With DFT-LDA, we obtain for cubic PbTiO3 (Pmmm initial structure) (remark: doubtful: it includes the strain energy of another functional's geometry) a formation energy of -2.61 eV per atom. Experiment gives PbTiO3 (tetragonal, P4mm) a formation enthalpy of -1145.2 kJ/mol (298 K).